Computed values

r²SCAN+rVV10 with HSE06 band edges gives palladium(001) deposited on lanthanum gallate (010) a barrier height ΦBn of 3.44 eV. r²SCAN+rVV10 gives cubic TiRu(110)/cubic aluminum phosphide (110) (remark: this method failed a lab check: work of separation) a work of separation W_sep of 2.96 J/m².